Calculated properties

Compound	Case	Theory	Remark	Minimum Zr–O bond length [Å]	Length of the longest zirconium–oxygen bond [Å]
hydroxylated monoclinic ZrO2(-111), with 4.5 bridging OH per nm²	surface Zr atom (bonded to 7 O; 1.6 Å below the adsorbate-free surface's top heavy atom) beside reacted HCOOH (split into CHO2 (on Zr) and H (on O)), coverage 0.75 per nm²	r²SCAN+rVV10	other products may be lower	2.04	2.34